Crystal	System	Functional	Density of states within about 0.4 eV of the Fermi level [states/eV per atom]
Nb<sub>2</sub>AlC MAX phase	Mg dopant on an Al site, 25% Mg doping	HSE06	0.339